Calculations on BaFe2Se3 (Pm) (at 300 K) with r2SCAN+rVV10 yield a cubic anharmonic force as a percentage of the harmonic force at classical thermal displacements of 22, a percent 4-phonon contribution to τ⁻¹ of heat-carrying phonons of 24 and a coherences' conductivity κ_C as a percentage of total lattice thermal conductivity of 33.